Relaxed structures from a DFT study of these cases:
- an O vacancy with added N near the interface of SiO2 on Si(001) (model 3)
- an O vacancy near the interface of SiO2 on Si(001) (model 3)

They can include metastable forms and reference structures, such as a clean host or a free molecule. Learned potentials proposed many of the starting structures, and made any amorphous part.

A periodic cell (H6NO68Si133, charge -1), relaxed in HSE06:
208
Lattice="10.8886 0 0 0 10.8886 0 0.5359 0.1607 30.0152" pbc="T T T"
O 2.836 8.198 0.164
O 8.335 2.72 0.261
Si 4.43 4.117 0.635
Si 1.68 7.107 0.609
Si 3.951 9.318 0.65
Si 1.316 1.283 0.711
Si 7.272 1.569 0.777
Si 7.488 7.391 0.798
Si 9.177 9.111 0.77
Si 9.445 3.788 0.851
Si 2.855 5.427 1.847
Si 2.852 0.042 1.983
Si 8.352 5.533 1.994
Si 0.128 8.219 1.981
Si 5.608 8.225 1.957
Si 5.706 2.783 2.056
Si 8.334 10.863 2.104
Si 0.077 2.626 2.167
Si 4.261 1.403 3.326
Si 1.525 4.103 3.312
Si 4.252 6.778 3.267
Si 7.011 4.176 3.406
Si 9.752 6.808 3.385
Si 1.487 9.582 3.36
Si 6.876 9.586 3.411
Si 9.668 1.286 3.522
Si 2.894 8.176 4.639
Si 2.905 2.772 4.682
Si 0.211 5.457 4.73
Si 5.594 5.49 4.721
Si 8.322 8.195 4.687
Si 5.575 0.07 4.76
Si 8.335 2.763 4.758
Si 0.188 10.876 4.821
Si 1.56 1.418 6.074
Si 6.961 1.419 6.105
Si 4.255 4.122 6.08
Si 9.729 4.106 6.088
Si 1.562 6.842 6.062
Si 6.97 6.848 6.065
Si 4.221 9.548 6.053
Si 9.673 9.523 6.107
Si 2.898 0.046 7.42
Si 8.337 0.045 7.443
Si 0.207 2.762 7.444
Si 2.912 5.498 7.44
Si 8.347 5.48 7.405
Si 0.179 8.181 7.43
Si 5.612 8.218 7.416
Si 5.621 2.78 7.453
Si 4.265 1.402 8.781
Si 9.731 1.4 8.791
Si 1.56 4.13 8.8
Si 7.015 4.13 8.795
Si 9.703 6.822 8.777
Si 4.264 6.873 8.803
Si 1.524 9.589 8.766
Si 6.966 9.573 8.789
Si 5.621 0.061 10.143
Si 2.929 2.765 10.146
Si 0.184 5.487 10.136
Si 5.65 5.501 10.126
Si 8.343 8.198 10.115
Si 2.896 8.278 10.137
Si 8.404 2.778 10.152
Si 0.184 10.925 10.159
Si 1.574 1.396 11.502
Si 7.026 1.403 11.467
Si 4.309 4.138 11.482
Si 9.771 4.128 11.545
Si 1.511 6.911 11.45
Si 6.997 6.853 11.498
Si 9.688 9.548 11.487
Si 4.244 9.642 11.534
Si 2.929 5.58 12.725
Si 5.717 2.783 12.821
Si 5.617 8.239 12.81
Si 8.326 10.89 12.839
Si 0.288 2.766 12.885
Si 8.378 5.504 12.857
Si 11.019 8.204 12.872
Si 2.908 0.115 12.957
Si 9.731 1.358 14.129
Si 1.707 4.22 14.141
Si 4.259 6.896 14.144
Si 7.044 4.154 14.222
Si 1.515 9.531 14.225
Si 6.932 9.546 14.227
Si 4.354 1.54 14.257
Si 9.671 6.841 14.284
Si 3.633 3.515 15.368
Si 8.429 2.725 15.506
Si 5.422 5.345 15.462
Si 11.143 5.458 15.495
Si 2.825 8.116 15.561
Si 5.587 10.938 15.592
Si 11.017 10.871 15.559
Si 8.171 8.111 15.652
O 1.16 1.037 16.331
Si 10.158 3.746 16.729
Si 7.235 1.191 16.838
Si 4.029 9.651 16.837
Si 9.338 9.755 16.918
Si 1.726 6.52 16.972
Si 6.648 6.896 17.139
O 8.285 10.932 17.34
Si 0.826 2.154 17.478
H 3.108 10.592 17.528
Si 3.245 3.92 17.586
N 2.756 5.473 17.682
H 9.653 4.243 18.022
O 0.816 7.371 18.044
O 2.182 2.759 18.135
O 6.656 1.947 18.157
O 4.725 3.74 18.283
O 9.745 9.048 18.338
Si 5.295 8.458 18.36
O 10.897 1.292 18.596
Si 6.128 3.279 18.897
O 7.327 4.383 18.873
O 9.346 6.442 18.873
Si 10.408 7.678 18.912
Si 7.791 5.945 19.059
O 5.965 9.673 19.287
O 4.645 7.46 19.503
Si 10.756 1.157 20.183
O 5.813 2.937 20.436
O 10.873 8.01 20.433
O 9.182 1.082 20.589
O 7.596 6.225 20.675
O 0.555 10.654 20.672
O 4.598 0.649 20.805
O 0.568 2.439 20.841
Si 5.581 10.256 20.754
O 3.199 2.819 21.102
Si 4.452 7.558 21.104
Si 4.666 2.194 21.283
Si 10.829 9.326 21.363
O 1.51 4.806 21.485
O 2.936 7.129 21.458
O 6.939 10.728 21.475
O 4.802 9.078 21.556
Si 8.492 0.129 21.7
Si 1.722 3.192 21.658
O 9.273 9.607 21.722
O 5.424 6.585 21.951
Si 6.923 6.026 22.132
Si 2.251 5.961 22.331
O 6.902 4.474 22.62
O 0.756 9.069 22.73
O 5.174 2.398 22.816
O 8.682 0.86 23.12
O 3.421 5.186 23.135
O 1.517 2.701 23.183
O 7.643 6.869 23.328
O 1.281 6.611 23.446
Si 6.153 3.421 23.602
H 1.981 3.154 23.89
Si 0.606 7.996 23.92
O 9.95 7.708 24.199
O 7.187 2.535 24.47
Si 8.054 1.177 24.553
O 5.291 4.285 24.667
Si 3.894 5.076 24.657
Si 8.522 7.168 24.651
O 7.136 10.796 25.002
O 4.058 6.534 25.318
O 1.271 8.566 25.263
O 2.72 4.196 25.352
O 8.714 5.791 25.503
O 9.296 1.428 25.56
O 7.89 8.318 25.619
O 5.393 8.816 25.772
H 2.789 10.521 25.784
Si 6.85 9.516 25.952
O 0.753 2.672 26.22
Si 4.503 7.623 26.427
Si 2.087 9.385 26.39
Si 10.14 2.226 26.671
Si 2.036 3.547 26.656
O 9.346 3.608 27
Si 8.974 5.19 26.981
O 3.177 8.338 27.023
O 3.144 2.606 27.357
O 5.336 4.122 27.43
O 5.355 6.802 27.544
O 1.07 9.956 27.515
O 6.93 10.12 27.465
O 1.648 4.759 27.639
O 10.206 6.018 27.668
O 5.399 1.424 27.756
O 7.612 5.399 27.82
O 10.332 1.178 27.899
Si 4.599 2.801 28.026
Si 6.03 5.436 28.1
Si 6.174 0.209 28.512
Si 0.583 5.534 28.567
Si 11.036 10.761 28.57
O 9.95 9.736 29.206
O 1.381 6.731 29.303
O 5.111 10.197 29.332
H 7.747 7.304 29.38
O 7.237 0.916 29.494
O 4.444 3.111 29.608
O 10.894 4.478 29.628
O 5.791 5.35 29.705
O 1.009 0.342 29.849
H 2.399 2.39 29.755

A periodic cell (H6NO68Si133, net moment 1 μB), relaxed in HSE06:
208
Lattice="10.8886 0 0 0 10.8886 0 0.5359 0.1607 30.0152" pbc="T T T"
O 2.825 8.183 0.182
O 8.322 2.704 0.277
Si 4.411 4.113 0.643
Si 1.671 7.091 0.628
Si 1.295 1.276 0.73
Si 3.941 9.306 0.651
Si 7.253 1.559 0.791
Si 7.468 7.376 0.801
Si 9.156 9.1 0.766
Si 9.438 3.77 0.859
Si 2.836 5.41 1.87
Si 2.83 0.021 1.989
Si 8.331 5.514 1.996
Si 0.101 8.199 1.986
Si 5.587 8.205 1.966
Si 5.676 2.767 2.067
Si 8.306 10.842 2.113
Si 0.054 2.609 2.19
Si 4.23 1.38 3.339
Si 1.499 4.081 3.334
Si 4.231 6.76 3.283
Si 6.984 4.158 3.413
Si 9.724 6.786 3.395
Si 1.461 9.558 3.365
Si 6.849 9.563 3.425
Si 9.637 1.262 3.533
Si 2.859 8.148 4.65
Si 2.863 2.733 4.704
Si 0.173 5.428 4.747
Si 5.564 5.463 4.737
Si 8.286 8.163 4.7
Si 5.536 0.039 4.774
Si 8.296 2.733 4.768
Si 0.15 10.841 4.828
Si 1.509 1.371 6.098
Si 6.92 1.389 6.117
Si 4.215 4.089 6.086
Si 9.687 4.072 6.103
Si 1.526 6.811 6.076
Si 6.936 6.819 6.09
Si 4.179 9.515 6.069
Si 9.634 9.49 6.119
Si 8.304 5.437 7.43
Si 0.134 8.14 7.441
Si 5.563 8.181 7.438
Si 2.843 10.88 7.444
Si 0.143 2.711 7.466
Si 5.568 2.743 7.462
Si 2.867 5.453 7.451
Si 8.289 10.894 7.454
Si 4.203 1.367 8.785
Si 9.655 1.356 8.827
Si 1.509 4.077 8.803
Si 6.95 4.09 8.812
Si 4.222 6.818 8.821
Si 9.669 6.779 8.794
Si 1.473 9.523 8.801
Si 6.912 9.545 8.805
Si 11.028 5.419 10.15
Si 8.287 8.149 10.111
Si 2.873 2.724 10.161
Si 8.293 2.723 10.188
Si 5.597 5.451 10.165
Si 2.839 8.181 10.169
Si 5.548 10.923 10.151
Si 11.015 10.875 10.174
Si 1.517 1.356 11.508
Si 6.88 1.388 11.538
Si 4.248 4.082 11.523
Si 9.681 4.081 11.536
Si 1.497 6.77 11.508
Si 6.957 6.813 11.52
Si 9.62 9.492 11.482
Si 4.188 9.581 11.515
Si 10.953 8.088 12.815
Si 5.575 8.215 12.808
Si 8.211 10.832 12.804
Si 11.06 2.704 12.858
Si 2.91 5.447 12.868
Si 8.32 5.449 12.89
Si 2.849 10.925 12.929
Si 5.564 2.764 12.968
Si 9.596 1.305 14.06
Si 1.429 9.439 14.105
Si 1.564 4.073 14.214
Si 4.267 6.882 14.193
Si 6.978 4.148 14.312
Si 9.644 6.79 14.302
Si 6.875 9.518 14.252
Si 4.206 1.403 14.363
Si 10.869 10.728 15.372
Si 8.38 2.676 15.512
Si 11.092 5.406 15.548
Si 2.807 8.172 15.489
Si 5.772 5.746 15.601
Si 8.228 8.157 15.629
Si 3.037 2.969 15.727
Si 5.57 10.898 15.671
O 1.036 0.848 16.11
Si 10.125 3.653 16.743
Si 7.263 1.154 16.905
Si 4.223 4.626 16.887
Si 1.77 6.574 16.885
Si 3.995 9.612 16.874
Si 9.372 9.73 16.883
Si 0.826 2.004 17.222
O 2.355 2.563 17.207
Si 6.891 7.088 17.259
N 3.01 5.609 17.383
O 8.337 10.901 17.373
H 3.088 10.544 17.598
O 5.124 3.951 18.055
H 9.716 4.048 18.101
O 0.995 7.301 18.12
O 6.819 1.959 18.25
O 9.9 9.012 18.252
Si 5.358 8.514 18.381
O 11.191 1.26 18.557
Si 6.363 3.372 18.884
O 7.603 4.424 18.935
Si 10.576 7.706 18.942
O 9.544 6.447 18.964
Si 7.985 5.998 19.145
O 5.968 9.805 19.218
O 4.778 7.506 19.544
Si 10.916 1.25 20.144
O 5.836 3.12 20.372
O 11.036 8.142 20.428
O 9.331 1.187 20.514
O 4.669 0.786 20.737
O 0.665 2.607 20.706
O 7.701 6.303 20.727
Si 5.651 10.396 20.699
O 0.698 10.781 20.734
O 3.256 2.951 21.021
Si 4.569 7.67 21.146
Si 4.719 2.331 21.221
O 7.042 10.879 21.335
O 1.598 4.96 21.428
Si 10.934 9.444 21.378
O 3.048 7.261 21.496
O 4.919 9.208 21.531
Si 8.592 0.247 21.619
Si 1.79 3.343 21.587
O 9.356 9.713 21.636
O 5.53 6.706 22.006
Si 7.014 6.106 22.185
Si 2.334 6.079 22.332
O 6.962 4.551 22.651
O 5.221 2.498 22.752
O 0.785 9.171 22.777
O 8.724 0.942 23.061
O 1.542 2.816 23.089
O 3.474 5.259 23.135
O 1.345 6.709 23.434
O 7.749 6.94 23.364
Si 6.192 3.48 23.6
H 1.971 3.244 23.833
Si 0.673 8.078 23.955
O 10.034 7.761 24.282
O 7.202 2.551 24.447
Si 8.085 1.199 24.511
O 5.313 4.315 24.671
Si 3.915 5.107 24.667
Si 8.6 7.216 24.711
O 7.184 10.799 24.948
O 2.728 4.215 25.327
O 1.38 8.642 25.274
O 4.068 6.553 25.352
O 9.318 1.44 25.526
O 8.751 5.821 25.534
O 7.95 8.359 25.667
O 5.44 8.817 25.752
Si 6.883 9.547 25.94
H 2.852 10.602 25.895
O 0.762 2.677 26.182
Si 4.545 7.646 26.445
Si 2.154 9.437 26.446
Si 2.036 3.559 26.63
Si 10.156 2.227 26.651
O 9.364 3.606 26.995
Si 8.984 5.186 27.004
O 3.243 8.382 27.064
O 3.136 2.619 27.341
O 5.32 4.136 27.438
O 6.926 10.171 27.442
O 1.631 4.761 27.619
O 5.396 6.819 27.558
O 1.094 9.95 27.56
O 10.196 6.016 27.718
O 5.375 1.434 27.774
O 7.614 5.369 27.835
O 10.345 1.171 27.873
Si 4.58 2.814 28.029
Si 6.034 5.436 28.115
Si 6.158 0.218 28.515
Si 0.585 5.513 28.584
Si 11.027 10.761 28.58
O 9.931 9.736 29.206
O 1.39 6.703 29.321
O 5.111 10.18 29.333
H 7.72 7.29 29.386
O 7.218 0.916 29.506
O 4.412 3.123 29.611
O 10.909 4.445 29.645
O 5.783 5.345 29.72
H 2.384 2.379 29.773
O 0.965 0.349 29.879

A periodic cell (H6O69Si133), relaxed in r2SCAN:
208
Lattice="10.8886 0 0 0 10.8886 0 0.5359 0.1607 30.0152" pbc="T T T"
O 2.817 8.209 0.124
O 8.323 2.715 0.237
Si 4.431 4.118 0.629
Si 1.662 7.119 0.587
Si 3.944 9.328 0.593
Si 1.297 1.316 0.709
Si 9.158 9.111 0.739
Si 7.261 1.568 0.77
Si 9.43 3.789 0.829
Si 7.465 7.391 0.757
Si 2.829 5.423 1.822
Si 2.843 0.049 1.946
Si 5.584 8.224 1.923
Si 8.328 5.534 1.966
Si 0.106 8.221 1.966
Si 5.693 2.781 2.057
Si 8.316 10.855 2.092
Si 0.048 2.637 2.17
Si 4.227 6.775 3.243
Si 4.235 1.397 3.317
Si 1.499 4.106 3.306
Si 1.471 9.586 3.336
Si 6.994 4.176 3.4
Si 9.724 6.804 3.371
Si 6.847 9.577 3.395
Si 9.641 1.281 3.515
Si 2.862 8.165 4.624
Si 2.864 2.755 4.677
Si 0.173 5.447 4.728
Si 5.56 5.481 4.711
Si 8.284 8.18 4.68
Si 5.539 0.052 4.754
Si 8.303 2.75 4.758
Si 0.158 10.862 4.809
Si 1.515 1.396 6.081
Si 6.92 1.403 6.103
Si 4.213 4.107 6.069
Si 9.692 4.091 6.092
Si 1.526 6.83 6.058
Si 6.931 6.835 6.068
Si 4.182 9.529 6.052
Si 9.636 9.51 6.099
Si 5.565 2.756 7.447
Si 2.866 5.47 7.44
Si 8.299 5.456 7.414
Si 0.132 8.159 7.427
Si 5.563 8.194 7.426
Si 2.847 10.901 7.427
Si 8.289 10.91 7.445
Si 0.151 2.733 7.458
Si 4.208 1.377 8.783
Si 9.661 1.375 8.815
Si 1.51 4.099 8.807
Si 6.946 4.106 8.797
Si 4.218 6.835 8.815
Si 9.66 6.8 8.783
Si 1.471 9.548 8.782
Si 6.914 9.552 8.799
Si 11.016 5.446 10.145
Si 8.287 8.165 10.121
Si 2.873 2.73 10.163
Si 8.296 2.743 10.172
Si 5.597 5.466 10.159
Si 2.83 8.21 10.155
Si 5.549 10.921 10.153
Si 11.012 10.888 10.171
Si 1.513 1.358 11.514
Si 6.906 1.382 11.518
Si 4.249 4.094 11.517
Si 9.67 4.104 11.533
Si 1.464 6.828 11.495
Si 6.956 6.821 11.527
Si 9.623 9.51 11.499
Si 4.178 9.588 11.527
Si 11.044 2.714 12.846
Si 2.88 5.495 12.81
Si 5.566 8.212 12.819
Si 8.23 10.849 12.835
Si 5.6 2.753 12.928
Si 8.332 5.48 12.916
Si 10.944 8.133 12.871
Si 2.824 10.916 12.958
Si 9.626 1.316 14.106
Si 1.514 4.142 14.147
Si 4.228 6.877 14.177
Si 1.427 9.444 14.214
Si 4.227 1.405 14.322
Si 7.008 4.119 14.291
Si 6.868 9.518 14.252
Si 9.634 6.825 14.363
Si 3.162 3.155 15.511
Si 5.487 5.433 15.546
Si 10.913 10.812 15.485
Si 8.397 2.678 15.554
Si 11.136 5.459 15.598
Si 2.773 8.077 15.573
Si 8.136 8.138 15.69
Si 5.548 10.888 15.659
O 4.32 4.265 15.829
O 1.12 0.982 16.169
Si 10.129 3.713 16.784
Si 7.177 1.193 16.908
Si 3.959 9.607 16.867
Si 1.896 6.399 17.024
Si 9.305 9.774 16.954
O 2.499 2.906 17.1
Si 0.947 2.181 17.244
Si 6.676 6.932 17.201
O 8.265 10.96 17.48
H 3.043 10.545 17.578
O 6.45 2.1 18.074
H 9.709 4.064 18.156
O 1.012 7.163 18.211
O 4.762 4.239 18.346
O 9.943 9.009 18.262
Si 5.272 8.454 18.365
Si 3.104 4.48 18.471
O 0.599 1.453 18.647
Si 6.094 3.458 18.894
O 7.407 4.422 18.902
O 9.436 6.442 18.853
Si 10.547 7.639 18.926
Si 7.873 5.991 19.085
O 5.954 9.696 19.232
O 4.616 7.461 19.518
Si 10.988 1.198 20.166
O 9.37 1.077 20.393
O 5.75 3.034 20.401
O 10.955 8.028 20.446
O 7.689 6.286 20.692
Si 5.661 10.294 20.717
O 0.721 10.66 20.651
O 4.667 0.676 20.809
O 0.607 2.472 20.986
Si 4.511 7.585 21.139
O 3.218 2.793 21.201
Si 4.71 2.215 21.319
O 7.07 10.808 21.292
Si 10.94 9.358 21.364
O 2.993 7.181 21.526
Si 8.618 0.215 21.564
O 1.559 4.851 21.564
O 4.942 9.097 21.555
O 9.385 9.687 21.682
Si 1.768 3.239 21.783
O 5.479 6.569 21.93
Si 6.992 6.053 22.143
Si 2.324 5.998 22.407
O 6.997 4.493 22.608
O 0.833 9.087 22.747
O 5.291 2.408 22.819
O 8.733 0.997 22.968
O 3.507 5.192 23.159
O 1.57 2.774 23.311
O 7.674 6.924 23.332
O 1.375 6.646 23.535
Si 6.257 3.447 23.613
H 2.045 3.232 24.012
Si 0.662 8.031 23.958
O 10.001 7.714 24.185
Si 8.16 1.195 24.461
O 7.288 2.558 24.479
O 5.391 4.313 24.674
Si 3.987 5.095 24.687
Si 8.571 7.184 24.658
O 7.265 10.783 24.891
O 4.138 6.569 25.314
O 1.296 8.627 25.302
O 9.423 1.409 25.45
O 2.812 4.22 25.389
O 8.724 5.784 25.475
O 7.961 8.33 25.64
O 5.461 8.857 25.731
H 2.832 10.573 25.817
Si 6.926 9.553 25.903
O 0.797 2.71 26.202
Si 4.579 7.67 26.419
Si 2.144 9.429 26.422
Si 10.187 2.222 26.616
Si 2.08 3.565 26.672
O 9.346 3.578 26.942
Si 8.983 5.163 26.95
O 3.251 8.379 27.02
O 3.155 2.587 27.37
O 5.303 4.163 27.42
O 6.985 10.185 27.403
O 5.428 6.85 27.543
O 10.219 5.995 27.626
O 1.134 9.972 27.567
O 5.436 1.45 27.718
O 1.692 4.775 27.657
O 10.347 1.176 27.85
O 7.629 5.361 27.808
Si 4.616 2.81 28.017
Si 6.048 5.452 28.096
Si 6.191 0.221 28.472
Si 0.586 5.535 28.552
Si 11.039 10.776 28.567
O 9.941 9.745 29.178
O 1.348 6.759 29.284
H 7.726 7.31 29.337
O 5.117 10.181 29.26
O 7.234 0.906 29.492
O 4.476 3.092 29.606
O 10.889 4.471 29.607
O 5.798 5.358 29.703
H 2.367 2.432 29.75
O 0.962 0.379 29.872
